Task: estimate the DFT (r2SCAN) result for tetragonal NiCu$_{2}$Ba$_{2}$O$_{2}$Se$_{2}$ [I4/mmm].
Answer: total magnetic moment per atom 0.10 μB/atom